- ordered Zr₀.₅Ti₀.₅Cl₄ (P2, no. 3), +1.5% biaxial strain in the (001) plane: r²SCAN+D3(BJ) strain energy E_s 0.838 meV atom⁻¹, mean biaxial stress (tension positive) 0.576 GPa